DFT results

## reduced-density amorphous InGaZnO4 (ρ = 5.53 g cm⁻³), H atom (neighbours Zn at 1.78 Å (which has 4 O), Zn at 1.80 Å (4 O); nearest O at 2.46 and 2.51 Å) with the most spin in its sphere at interstitial H (charge 0; as H on metal; nearest metals Zn at 1.8 Å, Zn at 1.8 Å, Zn at 2.5 Å, Zn at 2.6 Å and Ga at 2.8 Å)
LAK on r2SCAN geometries results
remark: a learned potential made the glass; the structure isn't a minimum in HSE06; this form is never the stable one in HSE06
integrated s spin density within the atom's PAW sphere: 0.189 electrons